DFT results

crystal  symmetry  method  formation energy [eV/atom]
NaBiZr2O6  R3  r2SCAN  -2.82
ordered Sn0.5Ge0.5Se0.5Te0.5  Pmm2, orthorhombic  PBEsol  -0.21